Simulation summary

At the transition-state theory on ωB97M(2)//PBE0-D3(BJ) level, the gas-phase reaction GeH3(nPr) → GeH2 + C3H8 (remark: not checked against measurements) shows a log10 of the first-order rate coefficient at the high-pressure limit, in s⁻¹, at 200 °C of -14.5, a log10 of the first-order rate coefficient at the high-pressure limit, in s⁻¹, at 300 °C of -9.6 and a log10 of the first-order rate coefficient at the high-pressure limit, in s⁻¹, at 400 °C of -6.1.
According to transition-state theory on ωB97M-V//PBE0-D3(BJ), the gas-phase reaction WHBr4 → WBr3 + HBr (remark: not checked against measurements; unsure, as CCSD(T) disagrees; spin-contaminated; the products need a change of spin) has a log10 of the first-order rate coefficient at the high-pressure limit, in s⁻¹, at 200 °C of -4.3, a log10 of the first-order rate coefficient at the high-pressure limit, in s⁻¹, at 300 °C of -1.1 and a log10 of the first-order rate coefficient at the high-pressure limit, in s⁻¹, at 400 °C of 1.2.